[r²SCAN with HSE06 band edges] Ca2O6PtSn (space group P2_1/c, #14), substitutional vanadium on the Sn site, Δμ at the growth limit of lowest defect ΔHf: energy of formation for net charge +1 with the electron chemical potential at the VBM = -0.20 eV, energy of formation for net charge 0 with the electron chemical potential at the VBM = 1.19 eV, energy of formation for net charge -1 with the electron chemical potential at the VBM = 3.29 eV